Calculated properties

MnCu4ZnAlGa (space group P4/mmm)
functional: GGA-PBEsol
formation energy: -0.09 eV per atom

CdZn7O8 (space group P3m1)
functional: r²SCAN
formation energy: -1.59 eV per atom

Sr2Fe2BiSbN (space group Cm)
functional: PET-OMat-S (machine-learned potential)
formation energy: -0.46 eV per atom

Ir3Ru4 (space group Imm2)
functional: SevenNet-0 (machine-learned potential)
formation energy: 0.00 eV per atom

Ni3HgAl2 (space group P4/mmm)
functional: PET-OMat-S (machine-learned potential)
formation energy: -0.38 eV per atom

PtTe2 (space group P63mc)
functional: rev-vdW-DF2
formation energy: -0.35 eV per atom
lab value: PtTe2 (P-3m1): formation enthalpy = -14 kcal/mol (298 K)

Hf2Fe2RhPdAl2 (space group P-4m2)
functional: mBEEF
remark: doubtful: it includes the strain energy of another functional's geometry
formation energy: -0.75 eV per atom

Lu2CrAlO6 (space group P4/mmm)
functional: HSE06
remark: not the ground state
formation energy: -2.95 eV per atom

Hf3RuRh2 (space group P4/mmm)
functional: MACE-MPA-0 (machine-learned potential)
formation energy: -0.85 eV per atom

ScBi (space group Pm-3m)
functional: LDA
formation energy: -0.52 eV per atom

In2B2Sb3As (space group P3m1)
functional: PET-OMat-S (machine-learned potential)
remark: doubtful: it includes the strain energy of another functional's geometry
formation energy: 0.34 eV per atom

TaIrAgAl (space group F-43m)
functional: r²SCAN
formation energy: -0.32 eV per atom

CrSn3 (space group I4/mmm)
functional: GGA-PBEsol
formation energy: 0.32 eV per atom

Na2TcFCl5 (space group I4mm)
functional: WC
remark: doubtful: it includes the strain energy of another functional's geometry
formation energy: -1.44 eV per atom

HfMo2S8 (space group P-3m1)
functional: rev-vdW-DF2
remark: doubtful: it relaxed to a cell whose proportions differ from the given one's by over 8%
formation energy: -0.59 eV per atom

AgLa2O3H (space group Immm)
functional: WC
formation energy: -2.12 eV per atom